[ωB97M-V//ωB97X-D3(BJ)] gaseous MnCp(CO)(PH3), name: carbonyl(cyclopentadienyl)(phosphine)manganese (remark: a ground state's spin is unsure; spin-contaminated): change in the anion's energy on relaxing from the neutral's geometry = -0.29 eV
[ωB97M-V//ωB97X-D3(BJ)] gaseous NbF4(NEtMe), name: (ethylmethylamido)tetrafluoroniobium: change in the anion's energy on relaxing from the neutral's geometry = -0.87 eV